Computed values

r²SCAN molecular dynamics predicts that the recoil ejection of Si from the surface of (10-10) facet of β-Si₃N₄, bare before replacement of 2 N by 3 O at 3.0 nm⁻² (kick along the outward normal to the Si atom, which has 1 Si-N and 3 Si-O bonds to the surface and lies 1.04 Å below the highest atom, 1.32 nm² cell at 0 K, one trajectory after a recoil of 22.08 eV) has a restoring force on Si at 42.68 fs of 2.81 eV/Å, a restoring force on Si at 54.22 fs of 1.72 eV/Å, a restoring force on Si at 67.65 fs of 0.79 eV/Å and a restoring force on Si at 82.33 fs of 0.29 eV/Å.